DFT results

Task: estimate the r²SCAN+rVV10 result for the reaction O-H* + O-Zr(NMe2)3* → (O)2Zr(NMe2)2* + HNMe2 (later ligand exchange; following O-H* + Zr(NMe2)4 → O-Zr(NMe2)3* + HNMe2; the grafted Zr is bonded to one O of the surface) on a-SiO2 with 4.1 OH/nm² (surface cell area 1.45 nm²) (remark: one patch of a glass that a learned potential made).
Answer: Bader charge of the reacting O atom at the transition state -1.53 e, Bader charge of the reacting H atom at the transition state 0.60 e, Bader charge of the reacting Zr atom at the transition state 2.42 e and Bader charge of the reacting N atom at the transition state -1.25 e